Q: What does rev-vdW-DF2 give for the band of the antisymmetric C-H stretch of CH3 bonded to Si (6 modes per cell) at the reacting site before the step Cl* + SiMe3* → SiMe3Cl (earlier: SiMe3Cl dissociates at its bond to Cl) on pristine Ir(111) (A$_{cell}$ = 1.0 nm²)?
A: The mean bond distance of the stretching bonds is 1.105 Å.